| Crystal | Space group | Method | Shear modulus G [GPa] | Elastic modulus (E) [GPa] | Poisson ratio | Volumetric mass density [g/cc] | K [GPa] | Ranganathan–Ostoja-Starzewski anisotropy index |
|---|---|---|---|---|---|---|---|---|
| tetragonal La$_2$Pd$_4$ZnAl$_3$ intermetallic | P$\bar{4}$m2, tetragonal | r²SCAN | 10.1 | 29.3 | 0.45 | 7.17 | 101 | 17 |